Simulation summary

wurtzite OZn by DFT-LDA => mean electron effective mass 0.15 electron masses [experiment: electron mass = 0.24 m_e (298 K)]
rhombohedral AlF3, +3% (0001) biaxial strain, out-of-plane dimension fixed by BLYP (remark: doubtful) => energy relative to the unstrained cell 12.91 meV/atom, mean in-plane stress, positive in tension 6.224 GPa